Simulation summary

With r2SCAN, we obtain for a (0 1 0)-oriented surface of TiNbSn (space group Cmcm, No. 63) a γ_surf of 1.09 J m-2.